We ran RPBE//rev-vdW-DF2 on SiH3N(CH3)2(ads) → SiH2N(CH3)2(ads) + H(ads) on WSi2(112) (tetragonal, Si termination, Cl precoverage 8.0 nm⁻²) (periodic surface cell of 1.24 square nanometres) (remark: the layer has a lower arrangement that the search missed; the surface itself rearranges; may include a further rebuilding of the surface; it binds differently on the clean surface) and found that its transition-state energy relative to that on the clean surface, both referenced to the gas phase is 2.42 eV.